Ta2NbWSe8 (Pmm2) | HSE (remark: doubtful: it includes the strain energy of another functional's geometry) | energy of formation: -0.86 eV/atom
PuAl3 (R-3m, rhombohedral), +3.6% axial strain in the [11-20] direction | BEEF-vdW (remark: not the ground state) | net moment: 1.37 μB/atom
HfSnS3Te (P3m1) | PET-OMat-S (machine-learned potential) (remark: doubtful: it includes the strain energy of another functional's geometry) | energy of formation: -0.85 eV/atom
C2H18ZnN2O12S2 (P-1, triclinic), 1 GPa | DFT-LDA | mean electron mass: 0.80 m_e
BeTiIrAl (F-43m) | HSE | mean electron mass: 2.56 m_e
Pt2Ag5Au5 (Pmmm), -2% uniaxial strain along [010] | r²SCAN | volume: 16.9 Å³/atom
LiVPO5 (C2/m, monoclinic) | GGA-PBEsol | largest spin moment on one atom: 0.978 μB | energy relative to the Pnma structure: 74.85 meV/atom
2H-copper aluminum dioxide, ε = +2.4% along [11-20], all other strain components zero | r²SCAN | energy relative to the unstrained cell: 5.129 meV/atom | uniaxial stress, positive in tension: 7.104 GPa
Co2RuAl4 (R3m) | r2SCAN+rVV10 | energy of formation: -0.11 eV/atom
CeNi2P2 (I4/mmm, tetragonal), +0.8% (100) biaxial strain | r²SCAN | lattice constant c: 9.401 Å | density: 7.276 g/cm³ | mean distance to the nearest neighbour: 2.425 Å | shortest distance from P to its first shell of neighbours: 2.274 Å | longest distance from P to its first shell of neighbours: 2.385 Å | strain normal to the (100) plane: -0.534 %
Ag3SnTe4 (Pmn21, orthorhombic) | HSE (remark: doubtful: it includes the strain energy of another functional's geometry) | energy of formation: -0.17 eV/atom
tetragonal caesium superoxide, -1.2% (001) biaxial strain | PET-OMat-S (machine-learned potential) | energy relative to the unstrained cell: 1.042 meV/atom | mean in-plane stress, positive in tension: -0.582 GPa
FrKGaAgCl6 (F-43m, cubic) | RS-DDH | calculated smallest direct gap: 3.249 eV | median energy of the optical transitions: 11.46 eV
ZrTaSTe3 (P3m1, trigonal), -3% (0001) biaxial strain | SCAN+rVV10 (remark: doubtful) | energy relative to the unstrained cell: 14.71 meV/atom
Cu2HgGeTe4 (Aem2, orthorhombic) | PET-MAD-S 1.6 (machine-learned potential) | energy of formation: -0.10 eV/atom
Mn3AuN (P-4m2, tetragonal) | r²SCAN | largest spin moment on one atom: 3.439 μB
ordered ZnS0.6Se0.4 (R3m, rhombohedral), -0.75% axial strain in the [0001] direction | r2SCANh | calculated smallest direct gap: 2.698 eV
ordered Ta0.5Nb0.5C (Pm, monoclinic) | r²SCAN | calculated band gap: 0.00 eV
ordered Mg0.4Cd0.6S0.4Te0.6 (R3m, rhombohedral) | evGW@r2SCAN | calculated band gap: 1.76 eV
BaHfAsPO8 (Cm), +2.4% biaxial strain in the (100) plane | GGA-PBEsol | mean in-plane stress, positive in tension: 3.403 GPa
ordered Mg0.4Zn0.6S (Imm2, orthorhombic) | SevenNet-0+D3(BJ) (machine-learned potential) | energy of formation: -1.11 eV/atom
C14H12N2S4 (P-1), at 2 GPa | DSH | calculated band gap: 2.49 eV
AgHgS (Ima2, orthorhombic) | r2SCAN+D3(BJ) | calculated band gap: 1.30 eV
Nb2Se5 (Pmma) | HSE | calculated band gap: 0.00 eV
CH7P7O4 (Pc, monoclinic), -1% (100) biaxial strain | rVV10 | volume: 14.5 Å³/atom
elemental nitrogen (N) (P63/mmc, hexagonal), -1% (0001) biaxial strain | HSE06+D3 | mean electron mass: 1.54 m_e
Ba2Cu2MnO2Se2 (I4/mmm, tetragonal) | SevenNet-l3i5 (machine-learned potential) | volume: 19.1 Å³/atom
IrNi5 (P-62m, hexagonal), 8 GPa | AM05 | net moment: 0.62 μB/atom
InGeSb (R3m, rhombohedral) | GGA-PBEsol | volume: 25.5 Å³/atom
CuZnP2O7 (C2/c, monoclinic) | GGA-PBEsol | net moment: 0.09 μB/atom
K6OSe2 (P-3m1, trigonal) | MACE-MPA-0 (machine-learned potential) | bulk modulus: 19 GPa
InGa6As7 (R3m, rhombohedral), -2.4% (0001) biaxial strain | GGA-PBEsol | volume: 22.6 Å³/atom